Computed values

- α-cristobalite SiO2(101) slab bearing 4.9 single silanols (≡Si-OH) per square nanometer of surface, band of the Si-O stretch of O bonded to Mg and Si (one mode per cell) at the reacting site after the step Mg-O-H* + HfCl4 → Mg-O-HfCl3* + HCl (earlier: MgCp2 binds at O-H and loses Cp as CpH, then H2O replaces the grafted group's Cp with OH, releasing CpH), cell covering 1.6 square nanometres: r2SCAN+rVV10 (remark: not checked against measurements; the product may have lower forms) IR intensity per cell with the field normal to the surface 150 km/mol
- amorphous InGaZnO4 with 6.9 OH per nm², band of the C-C stretch of CH3 bonded to C (mixed with the rock of CH3 bonded to C; skeletal bend at C bonded to three C and N; the highest in wavenumber of 3 such; 2 modes per cell) at the reacting site before the step O-H* + O-SiH2(NHtBu)* → (O)2SiH2* + tBuNH2 (earlier: SiH2(NHtBu)2 binds at O-H and loses NHtBu as tBuNH2), 1.2 nm² cell: DFT (PBEsol) (remark: not checked against measurements; one small patch, and a learned potential made the glass) IR intensity per cell with the field normal to the surface 3.0 km/mol